We ran harmonic transition-state theory on optB88-vdW//rev-vdW-DF2 on P2* → 2 P* on Mo(110) (remark: the same calculation in rev-vdW-DF2 missed its lab check on barriers; no saddle was found on the path) and found that its log₁₀(k_−1/s⁻¹), reverse step, per site with θ = 1 for each reacting adsorbate, T = 300 °C is 1.2. We ran a mean-field microkinetic model on RPBE//rev-vdW-DF2 (worse than guessing on published processes) on thermal ALD of Ir on Ir(111) from Ir(CH2CHCH2)3, then CH3CH2I, then H2 (doses: 10 Pa for 2 s then 100 Pa for 10 s then 100 Pa for 10 s, with 5 s purges) (remark: this model missed its lab check; the precursor already loosens a ligand as it lands; the model has no sink for the precursor's carbon, so any that stays limits growth; no growth of Ir, with solid C favoured; that may be false, as this functional puts deposition too far uphill) and found that its net Ir growth per cycle at 200 °C is 0.00 atoms/nm², its net Ir growth per cycle at 300 °C is 0.00 atoms/nm² and its net Ir growth per cycle at 400 °C is 0.00 atoms/nm².